Simulation summary

Calculations on Er at the Li position (Er(Li)) in ferroelectric lithium metaniobate with DFT-HSE06 yield a minimum Er–O interatomic distance in charge state +2 of 2.16 Å, a displacement of Er from the lattice site in charge state +2 of 0.28 Å, a minimum Er–O interatomic distance in charge state +1 of 2.14 Å and a displacement of Er from the lattice site in charge state +1 of 0.24 Å.